crystal, symmetry, case, functional, remark, result
2H-germanium, -, "point defect Au_Ge, 1 in 48", DFT-r2SCAN, -, calculated energy separation between the highest filled and lowest empty states 0.000 eV
In₃MgLa₂Sr₂, R3m, -, r²SCAN+SOC, doubtful: it includes the strain energy of another functional's geometry, E_f -0.5 eV per atom
ZnRhHfSc(110) surface, P4mm, 6.9 Å film, DFT-r2SCAN, -, work function 4.0 eV
AgAu₂Pd₉, P4/mmm, "point defect Va_Au⁰, 24-atom cell, from the pure elements", r²SCAN-L, doubtful: it includes the strain energy of another functional's geometry, formation energy E_f 1.3 eV
YBa₂B₂O₆Cl, P2₁/m, "point defect Va_O⁰ (site 3 of 4), 48-atom cell, from the pure elements", DFT-r2SCAN, -, formation energy E_f 6.7 eV
Ba2V2O7, P-1, "Ti substituting for V (5-fold site), 1 in 8", DFT-r2SCAN, doubtful: the cell isn't fully relaxed, total spin magnetic moment of the cell 1 μB; max. atomic spin moment m_s 0.697 μB
CdCu₂GeS₂Te₂, Fmm2, "point defect Ge_Te⁰, 32-atom cell, from the pure elements", DFT-HSE06, doubtful: it includes the strain energy of another functional's geometry, formation energy E_f 1.8 eV
ordered HfS₀.₅Se₁.₂₅Te₀.₂₅, Pm, "point defect Va_Se⁰ (site 2 of 5), 48-atom cell", r²SCAN+D3(BJ), "doubtful: the moment doesn't fit the electron count, so bands are partly filled on this k-mesh", total spin magnetic moment of the cell 0.509 μB; max. atomic spin moment m_s 0.055 μB